First-principles data

Compound	Method	Remark	Thermochemical threshold energy at 0 K [eV]
gas-phase electron-impact dissociative ionization e + Ir(PF3)3 → Ir(PF3)2⁺ + PF3 + 2e	PBE0-D3(BJ)//ωB97X-D3(BJ)	not checked against measurements	9.55
reaction Au(PH3)(g) + e⁻ → Au⁺(g) + PH3(g) + 2e⁻	CCSD(T)//ωB97X-D3(BJ)	not checked against measurements	10.02
the gas-phase ion-pair formation e⁻ + SeOBr2 → SeOBr⁺ + Br⁻ + e⁻	PBE0-D3(BJ)//ωB97X-D3(BJ)	not checked against measurements	7.90
gas-phase dissociative electron attachment e⁻ + Hf(CH2tBu)Cl3 → HfCl3 + CH2tBu⁻	ωB97M-V//ωB97X-D3(BJ)	not checked against measurements	3.19
gas-phase dissociative ionization e⁻ + HfCpBr → HfBr + Cp⁺ + 2 e⁻	r²SCAN-D4//ωB97X-D3(BJ)	not checked against measurements; a ground state's spin is unsure	12.96
reaction Al(OSiH3)(g) + e⁻ → Al⁺(g) + SiH3O(g) + 2e⁻	B2GP-PLYP-D3(BJ)//ωB97X-D3(BJ)	not checked against measurements	11.87
reaction BH2(NH2)(g) + e⁻ → BH2⁺(g) + NH2⁻(g) + e⁻	CCSD(T)//ωB97X-D3(BJ)	not checked against measurements	13.50
gas-phase dissociative electron attachment e⁻ + ReO2Me → Re(O)Me⁻ + O	r²SCAN-D4//ωB97X-D3(BJ)	not checked against measurements; a ground state's spin is unsure	6.14